DFT results

Ti<sub>4</sub>TaNbP<sub>2</sub> [Amm2]; MACE-MPA-0 (machine-learned potential); polycrystalline transverse sound velocity: 3.171 km s⁻¹; θ<sub>D</sub>^el: 424.9 K
Sn2Ge5Si [Pm], As substituting for Sn (next to 2 Ge and 2 Si), 25% As; r2SCAN+SOC; average DOS within approximately ±0.4 eV of the Fermi level: 0.199 states/eV per atom
Zr<sub>2</sub>TiZn<sub>3</sub>, (101) surface slab, film thickness ~12 Å, {310}-oriented with respect to the parent cubic axes, Cu in place of the outermost Zn; DFT (PBEsol); calculated E<sub>g</sub>: 0.00 eV
ZnCd<sub>4</sub>S<sub>2</sub>Te<sub>3</sub> [Cm]; PET-OMat-S (machine-learned potential); G<sub>Hill</sub>: 16.44 GPa; aggregate Young's modulus Y (VRH): 43.44 GPa; highest Gamma-point phonon wavenumber of the calculated cell: 266.1 cm⁻¹; ν (Hill average): 0.321; longitudinal sound speed in the polycrystalline material: 3.449 km s⁻¹; polycrystalline transverse sound velocity: 1.769 km s⁻¹
Y<sub>8</sub>PTe<sub>4</sub>Se<sub>3</sub> [R-3m], neutral tellurium-on-yttrium antisite (next to 3 Se and 3 Te), simulation box of 32 atoms; optPBE-vdW; average DOS within approximately ±0.4 eV of the Fermi level: 0.378 states/eV per atom
Pt<sub>2</sub>NiCuAl<sub>6</sub> [Cm]; SevenNet-0 (machine-learned potential); mean atomic volume: 15.4 Å3/atom
Ag<sub>8</sub>Cu(001) slab [P-1], 12.2 Å slab; optB88-vdW; WF: 4.27 eV
Ni<sub>4</sub>Ag<sub>3</sub>In<sub>3</sub> [P-3m1], neutral vacant silver site (11-fold site), relative to the pure elements, supercell of 30 atoms; r2SCAN meta-GGA; energy of formation: 1.05 eV
Ag<sub>2</sub>SiTe<sub>3</sub>(010) slab [P2<sub>1</sub>/c], 10.9 Å slab; HSE06 hybrid DFT; ionization energy: 5.44 eV
C54-titanium disilicide, rhenium-for-silicon substitution, substituted fraction x = 1/24; PET-OMat-S (machine-learned potential); substitution energy E<sub>sub</sub>: 1.37 eV
LaTiPO [P4/nmm], sulfur-for-phosphorus substitution, substituted fraction x = 1/8; DFT (PBEsol); average DOS within approximately ±0.4 eV of the Fermi level: 0.519 states/eV per atom
LiC6 [P6/mmm], (10-10) surface, 7.5 Å film; PET-OMat-S (machine-learned potential); surface energy per unit area: 3.79 J/m^2